Q: What does r2SCAN meta-GGA give for YV2B6 [P6/mmm]?
A: The average imaginary part of the interband relative permittivity (800–2500 nm) is 23.

Task: estimate the r2SCAN meta-GGA result for LaNiAsN [P4/nmm].
Answer: average imaginary part of the interband relative permittivity (800–2500 nm) 9.3

Q: What does r2SCAN meta-GGA give for CuAu2ZnAl [P21/m]?
A: The average imaginary part of the interband relative permittivity (800–2500 nm) is 48.

Task: estimate the r2SCAN meta-GGA result for YSc3Ga4 [P4/mmm].
Answer: average imaginary part of the interband relative permittivity (800–2500 nm) 28

Task: estimate the r2SCAN meta-GGA result for Ba2Zn4Sn3Bi [P-4m2].
Answer: average imaginary part of the interband relative permittivity (800–2500 nm) 18

Task: estimate the r2SCAN meta-GGA result for LaPt3Ge [Cmcm].
Answer: average imaginary part of the interband relative permittivity (800–2500 nm) 36

Task: estimate the r2SCAN meta-GGA result for ZrReSi [P-62m].
Answer: average imaginary part of the interband relative permittivity (800–2500 nm) 14

Task: estimate the r2SCAN meta-GGA result for Rh3InSnSe2 [R-3m].
Answer: average imaginary part of the interband relative permittivity (800–2500 nm) 28

Q: What does r2SCAN meta-GGA give for Ni3Pt [C2/m]?
A: The average imaginary part of the interband relative permittivity (800–2500 nm) is 49.

Q: What does r2SCAN meta-GGA give for YAu11Ga [C2/m]?
A: The average imaginary part of the interband relative permittivity (800–2500 nm) is 47.

Q: What does r2SCAN meta-GGA give for TiTaMoGa [P4mm]?
A: The average imaginary part of the interband relative permittivity (800–2500 nm) is 36.

Q: What does r2SCAN meta-GGA give for La4RuPt2 [Pbam]?
A: The average imaginary part of the interband relative permittivity (800–2500 nm) is 34.

Q: What does r2SCAN+rVV10 give for CsHgBr3 [Pm-3m]?
A: The average imaginary part of the interband relative permittivity (800–2500 nm) is 0.71.

Q: What does r2SCAN meta-GGA give for LaIrZnGe2 [I-4m2]?
A: The average imaginary part of the interband relative permittivity (800–2500 nm) is 32.

Task: estimate the r2SCAN meta-GGA result for SrCuSn3 [I4mm].
Answer: average imaginary part of the interband relative permittivity (800–2500 nm) 30

Task: estimate the r2SCAN meta-GGA result for SrMgAgSn2 [I-4m2].
Answer: average imaginary part of the interband relative permittivity (800–2500 nm) 11

Q: What does r2SCAN+rVV10 give for BaAgAs2 [Cmcm]?
A: The average imaginary part of the interband relative permittivity (800–2500 nm) is 8.9.

Task: estimate the r2SCAN meta-GGA result for HfCo2Ga3 [P6/mmm].
Answer: average imaginary part of the interband relative permittivity (800–2500 nm) 33

Q: What does r2SCAN meta-GGA give for La2AlSn2 [Immm]?
A: The average imaginary part of the interband relative permittivity (800–2500 nm) is 25.

Task: estimate the r2SCAN meta-GGA result for Cr2FeNi [Pmmm].
Answer: average imaginary part of the interband relative permittivity (800–2500 nm) 29

Q: What does r2SCAN meta-GGA give for Mo3Al2Ge4 [C2]?
A: The average imaginary part of the interband relative permittivity (800–2500 nm) is 13.

Task: estimate the r2SCAN meta-GGA result for Ni2AgSi4 [R-3m].
Answer: average imaginary part of the interband relative permittivity (800–2500 nm) 16

Task: estimate the r2SCAN meta-GGA result for Zr5Sn3P [P63/mcm].
Answer: average imaginary part of the interband relative permittivity (800–2500 nm) 27

Q: What does r2SCAN meta-GGA give for Hf3Rh4Ag [R-3m]?
A: The average imaginary part of the interband relative permittivity (800–2500 nm) is 26.